Simulation summary

| formula | space group | system | theory | result |
|---|---|---|---|---|
| SnSiO4 | C2, No. 5 | ε_biax = -3% in the (001) plane | DFT-PBE | first-shell Si bond distance (max.) 1.644 angstrom; εzz (z normal to the (001) plane) 1.272 % |
| NbMoN2 | P63/mmc | - | DFT-PBE | average volume per atom 10 Å^3/atom |
| LaNi2Si2 | I4/mmm | - | DFT-PBEsol | out-of-plane (c-axis) ρλ product 9.476 10⁻¹⁶ Ω m² |
| Al4P2AsSb | Pmm2, No. 25 | uniaxial strain ∥ [010]: -1% | GFN1-xTB (tight binding) | wavenumber of the lowest-lying optical phonon at the Brillouin zone centre (negative if imaginary) 28.63 1/cm |